DFT results

the praseodymium nickel hydride PrNiH3 in Cmcm (compare: mixture) was studied in RPBE (remark: 4f moments left out), where its largest atomic magnetic moment calculated with the RPBE functional equals 0.53 Bohr magnetons.